Calculations on GaBN2 [P-4m2] with DFT-LDA (remark: doubtful: it includes the strain energy of another functional's geometry) yield an E_mix (ref. GaN and BN, both F-43m) of 328.7 meV atom⁻¹.